clean (110) surface of molybdenum, Cl atom (bonded to Si, and to Mo of the surface; one of 4 alike) of intact adsorbed Si2Cl6, surface concentration Γ = 0.89 nm⁻² by RPBE ΔSCF on r2SCAN+rVV10 geometries (remark: its lab check passed, but had no case like this; at best metastable, as a reacted form is lower) => Cl 2p3/2 binding energy (referenced to the Fermi level, calibrated to one measured line) 200.47 eV
gaseous arsenic trichloride (AsCl3), Cl atom (bonded to As; one of 3 alike), one molecule in free space by PBEsol ΔSCF on r2SCAN+rVV10 geometries (remark: its lab check passed, but lacked some of these elements) => Cl 2p3/2 CEBE (vs. vacuum, calibrated to one measured line) 206.03 eV, Cl 2p3/2 binding energy minus that of Cl bonded to H in gaseous HCl -1.36 eV
clean (0001) surface of ruthenium, Cl atom (bonded to 3 Ru of the surface) of reacted BCl3 (split into BCl2 (on Ru) and Cl (on Ru)), surface concentration Γ = 0.99 nm⁻² by r2SCAN ΔSCF on r2SCAN+rVV10 geometries (remark: its lab check passed, but had no case like this; other products may be lower) => Cl 2p3/2 binding energy (referenced to the Fermi level, calibrated to one measured line) 198.80 eV
amorphous InGaZnO4 with 6.9 OH per nm², Cl atom (bonded to Si; accepting 2 H bonds from O) of intact adsorbed SiH2Cl2, coverage 0.86 per nm² by HSE06 ΔSCF on r2SCAN+rVV10 geometries (remark: its lab check passed, but had no case like this; one small patch, and a learned potential made the glass; the surface is metastable, as it has a lower form; at best metastable, as a reacted form is lower) => chlorine 2p3/2 ionisation energy referred to the adsorbate-free surface's vacuum level after calibration against a single measured line 203.48 eV
θ-TaN(0001), with a full layer of NH in the places of the next N, Cl atom (in Cl3Hf; bonded to Hf; accepting an H bond from N; one of 3 alike) of the adsorbed product of the step N-H* + HfCl4 → N-HfCl3* + HCl, surface concentration Γ = 1.12 nm⁻² by RPBE ΔSCF on r2SCAN+rVV10 geometries (remark: its lab check passed, but had no case like this; an idealized termination; the slab is probably too thin, so it may be 0.4 eV off; the product may have lower forms) => Cl 2p3/2 binding energy (referenced to the Fermi level, calibrated to one measured line) 198.07 eV
bare Si(100) slab with p(2×2) dimer buckling, Cl atom (bonded to Hf; one of 2 alike) of intact adsorbed HfCl4, surface concentration Γ = 0.85 nm⁻² by HSE06 ΔSCF on r2SCAN+rVV10 geometries (remark: its lab check passed, but had no case like this; at best metastable, as a reacted form is lower; less sure, as electrons probably drifted into a level that the hole pulls down) => chlorine 2p3/2 ionisation energy referred to the adsorbate-free surface's vacuum level after calibration against a single measured line 203.78 eV
clean (111) surface of aluminum, Cl atom (bonded to Al of the surface) of adsorbed atomic Cl, surface concentration Γ = 0.91 nm⁻² by RPBE ΔSCF on r2SCAN+rVV10 geometries (remark: its lab check passed, but had no case like this) => Cl 2p3/2 binding energy (referenced to the Fermi level, calibrated to one measured line) 198.16 eV
(2×2) phase of fcc-site O on Ir(111) at 1/4 ML coverage, Cl atom (bonded to H, and to Ir of the surface; donating an H bond to O) of intact adsorbed HCl, surface concentration Γ = 0.98 nm⁻² by PBEsol ΔSCF on r2SCAN+rVV10 geometries (remark: at best metastable, as a reacted form is lower) => Cl 2p3/2 binding energy (referenced to the Fermi level, calibrated to one measured line) 200.12 eV
hydroxylated α-cristobalite SiO$_2$(101) (single silanols, 4.9 OH/nm²), Cl atom (in Cl3HOTa; bonded to Ta; Cl-Ta 2.38 Å; one of 2 alike) of the adsorbed product of the step O-TaCl4* + H2O → O-TaCl3(OH)* + HCl (earlier: TaCl5 binds at O-H and loses Cl as HCl), surface concentration Γ = 0.61 nm⁻² by HSE06 ΔSCF on r2SCAN+rVV10 geometries (remark: its lab check passed, but had no case like this; the product may have lower forms) => chlorine 2p3/2 ionisation energy referred to the adsorbate-free surface's vacuum level after calibration against a single measured line 204.81 eV
bare amorphous Al2O3, Cl atom (bonded to Hf, and to Al of the surface; one of 2 alike) of intact adsorbed HfCl4, coverage 0.90 per nm² by PBEsol ΔSCF on r2SCAN+rVV10 geometries (remark: its lab check passed, but had no case like this; one small patch, and a learned potential made the glass; at best metastable, as a reacted form is lower) => chlorine 2p3/2 ionisation energy referred to the adsorbate-free surface's vacuum level after calibration against a single measured line 205.38 eV
clean (110) surface of NiAl, Cl atom (bonded to In, and to Al of the surface; one of 2 alike) of intact adsorbed InCl3, surface concentration Γ = 1.08 nm⁻² by RPBE ΔSCF on r2SCAN+rVV10 geometries (remark: its lab check passed, but had no case like this) => Cl 2p3/2 binding energy (referenced to the Fermi level, calibrated to one measured line) 198.32 eV
clean (110) surface of RuAl, Cl atom (bonded to Al and 2 Ru of the surface; one of 2 alike) of reacted InCl3 (split into ClIn (on Ru) and 2 × Cl (on Al and Ru)), surface concentration Γ = 1.00 nm⁻² by PBEsol ΔSCF on r2SCAN+rVV10 geometries (remark: its lab check passed, but had no case like this; other products may be lower) => Cl 2p3/2 binding energy (referenced to the Fermi level, calibrated to one measured line) 198.93 eV